Calculated properties

CrRu2Zn [P4/mmm, #123], Mg_{Zn} center, 12.5% Mg by PBEsol (remark: doubtful) → total magnetic moment per cell 2.756 μ_B